Simulation summary

K<sub>2</sub>S [Fm-3m, #225], neutral Li<sub>i</sub>, 24-atom simulation cell, K-rich chemical potentials | TPSS (remark: doubtful: it includes the strain energy of another functional's geometry) | E<sub>f</sub> 1.50 eV
α-TiNBr [Pmmn], neutral Ti vacancy, 24-atom cell, from the pure elements | PBE+D3(BJ) | E<sub>f</sub> 10.72 eV
TaMo<sub>3</sub>N<sub>4</sub> [P-3m1, #164], neutral Mo<sub>Ta</sub>, 32-site supercell, all Δμ = 0 relative to the elemental phases | GGA-PBE | E<sub>f</sub> 0.80 eV
MgZnTe<sub>2</sub> [P3m1, #156], neutral Te<sub>Zn</sub>, 36-site supercell, all Δμ = 0 relative to the elemental phases | GGA-PBEsol | E<sub>f</sub> 2.28 eV
SnPt<sub>2</sub>S<sub>3</sub>Se<sub>3</sub> [P3m1, #156], neutral V<sub>Pt</sub> (next to 6 S), 36-site supercell, all Δμ = 0 relative to the elemental phases | rev-vdW-DF2 | E<sub>f</sub> 3.87 eV
tetragonal TlInSe<sub>2</sub> [I4/mcm, #140], neutral V<sub>Se</sub>, 32-site supercell, all Δμ = 0 relative to the elemental phases | GGA-PBEsol | E<sub>f</sub> 1.95 eV
HfTaTe4 [P-3m1], neutral Hf vacancy, 24-atom cell, from the pure elements | GGA-PBE (remark: doubtful: it includes the strain energy of another functional's geometry) | E<sub>f</sub> 3.88 eV
Hf<sub>2</sub>CO [R-3m, #166], neutral O<sub>i</sub>, 28-site supercell, all Δμ = 0 relative to the elemental phases | SevenNet-0 (machine-learned potential) | E<sub>f</sub> -3.83 eV
ZrOSe [P4/nmm, #129], neutral V<sub>Zr</sub>, 24-site supercell, all Δμ = 0 relative to the elemental phases | GGA-PBEsol | E<sub>f</sub> 8.13 eV
ScBi<sub>2</sub>AlO<sub>6</sub> [R3, #146], neutral V<sub>Al</sub>, 40-site supercell, all Δμ = 0 relative to the elemental phases | GGA-PBEsol | E<sub>f</sub> 10.58 eV
GeSi<sub>2</sub>N<sub>4</sub> [R3m, #160], neutral V<sub>N</sub> (site 3 of 4), 28-site supercell, all Δμ = 0 relative to the elemental phases | PET-OMat-S (machine-learned potential) | E<sub>f</sub> 3.53 eV
Cd<sub>3</sub>S<sub>2</sub>Se [Imm2, #44], neutral V<sub>Cd</sub> (next to 2 S and 2 Se), 30-site supercell, all Δμ = 0 relative to the elemental phases | revTPSS (remark: doubtful: it includes the strain energy of another functional's geometry) | E<sub>f</sub> 3.12 eV
rutile GeO<sub>2</sub>, neutral H<sub>i</sub>, 24-atom simulation cell, Ge-rich chemical potentials | LDA (remark: doubtful: it includes the strain energy of another functional's geometry) | E<sub>f</sub> 1.26 eV
SrCaZr2Al8 [Cm], neutral Al-on-Zr antisite (next to 12 Al, 1 Sr and 3 Zr), 36-atom cell, from the pure elements | PET-OMAD-S (machine-learned potential) | E<sub>f</sub> 1.94 eV
CuH<sub>2</sub>AsO<sub>4</sub> [Pna2<sub>1</sub>, #33], neutral V<sub>O</sub> (site 1 of 4), 32-site supercell, all Δμ = 0 relative to the elemental phases | GGA-PBE | E<sub>f</sub> 1.19 eV
InGaN<sub>2</sub> [P3m1, #156], neutral V<sub>Ga</sub> (site 3 of 3), 36-site supercell, all Δμ = 0 relative to the elemental phases | GGA-PBE (remark: doubtful) | E<sub>f</sub> 6.54 eV
AlGaMgO4 [R3m], neutral O vacancy (next to 3 Ga), 28-atom cell, from the pure elements | SevenNet-l3i5 (machine-learned potential) | E<sub>f</sub> 3.48 eV
CdZnSe<sub>2</sub> [R3m, #160], neutral V<sub>Se</sub> (next to 1 Cd and 3 Zn), +2% biaxial strain in the (0001) plane (cubic {111}), 28-atom supercell, referenced to the pure elements | r²SCAN (remark: doubtful: it includes the strain energy of another functional's geometry) | E<sub>f</sub> 3.41 eV
ScGa<sub>2</sub>AlO<sub>6</sub> [R3, #146], neutral V<sub>Sc</sub>, 40-site supercell, all Δμ = 0 relative to the elemental phases | PET-OMat-S (machine-learned potential) | E<sub>f</sub> 12.39 eV
YSc<sub>2</sub>N<sub>3</sub> [P2/m, #10], neutral V<sub>N</sub> (site 3 of 4), 24-site supercell, all Δμ = 0 relative to the elemental phases | PW91 (remark: doubtful: it includes the strain energy of another functional's geometry) | E<sub>f</sub> 3.89 eV
MgGa2GeN4 [Pmm2], neutral Ge-on-Ga antisite, 32-atom cell, from the pure elements | GGA-PBEsol | E<sub>f</sub> 1.68 eV
Hf<sub>5</sub>CN<sub>4</sub> [R-3m, #166], neutral V<sub>Hf</sub> (site 3 of 3), 30-site supercell, all Δμ = 0 relative to the elemental phases | PET-OMat-S (machine-learned potential) | E<sub>f</sub> 2.04 eV
MgZnO2 [R-3m], neutral O vacancy (next to 6 Mg), 32-atom cell, from the pure elements | GGA-PBE | E<sub>f</sub> 6.56 eV
SnGe3Si2N8 [R3m], neutral Sn-on-Si antisite (4-fold site), 28-atom cell, from the pure elements | LDA (remark: doubtful: it includes the strain energy of another functional's geometry) | E<sub>f</sub> 1.96 eV
α-Ga2O3 [R-3c], neutral H interstitial, 40-atom cell, Ga-rich | GGA-PBE | E<sub>f</sub> 1.96 eV
CaCN<sub>2</sub> [R-3m, #166], neutral C<sub>N</sub>, 32-site supercell, all Δμ = 0 relative to the elemental phases | SevenNet-l3i5 (machine-learned potential) | E<sub>f</sub> 3.37 eV
Ti<sub>4</sub>CN<sub>3</sub> [Cmmm, #65], neutral V<sub>Ti</sub> (next to 2 C and 4 N), 32-site supercell, all Δμ = 0 relative to the elemental phases | GGA-PBE | E<sub>f</sub> 4.66 eV
LiCu<sub>2</sub>P<sub>2</sub> [I4/mmm, #139], neutral Cu<sub>P</sub>, 25-site supercell, all Δμ = 0 relative to the elemental phases | PET-OMAD-S (machine-learned potential) | E<sub>f</sub> 1.25 eV
CaCd<sub>3</sub> [Pm-3m, #221], neutral Cd<sub>i</sub>, 32-atom simulation cell, Cd-rich chemical potentials | GGA-PBEsol | E<sub>f</sub> -1.26 eV
SnGe<sub>4</sub>STe<sub>4</sub> [Cm, #8], neutral V<sub>Te</sub> (site 1 of 4), 30-site supercell, all Δμ = 0 relative to the elemental phases | r²SCAN (remark: doubtful: it includes the strain energy of another functional's geometry) | E<sub>f</sub> 2.09 eV
ScAlN<sub>2</sub> [R3m, #160], neutral V<sub>Al</sub>, 28-site supercell, all Δμ = 0 relative to the elemental phases | SCAN (remark: doubtful: it includes the strain energy of another functional's geometry) | E<sub>f</sub> 8.32 eV
Ga<sub>4</sub>AsSb<sub>3</sub> [Amm2, #38], neutral As<sub>Sb</sub> (site 1 of 2), 32-site supercell, all Δμ = 0 relative to the elemental phases | GGA-PBE | E<sub>f</sub> -0.29 eV